hexagonal BN (0001) on top of ScN (100)
functional: r2SCAN+rVV10
work of separation W_sep: 0.425 J/m^2
smallest cross-interface atomic separation: 3.27 angstrom
potential step due to the interface dipole: -0.365 eV

Fm-3m YSb(100) on Pnnm In4Se3(010)
functional: r2SCAN+rVV10
remark: this method failed a lab check: work of separation
work of separation W_sep: 0.321 J/m^2